Simulation summary

Compound & Space group & System & Functional & Remark & Result \\
\hline
CaZrFe$_{4}$Si$_{4}$ & P4/mmm, tetragonal & - & OFR2 & - & density of states within about 0.4 eV of the Fermi energy 0.814 states/eV per atom; electron spin polarization in an energy window around E$_{F}$ -33.12 % \\
InAuNiSn & C2/m, monoclinic & (0 1 0) face, d$_{slab}$ = 4.1 Å & SOGGA & doubtful: it includes the strain energy of another functional's geometry & surface energy 1.11 J/m² \\
Nb4InTe4Se4 & F-43m & (001) surface, 5.5 Å film & HSE06 & - & density of states within about 0.2 eV of the Fermi energy 0.785 states/eV per atom \\
Ga$_{2}$PBi & I$\bar{4}$2d, tetragonal & (1 1 0) face, d$_{slab}$ = 10.4 Å & PBEsol & - & surface energy 0.57 J/m² \\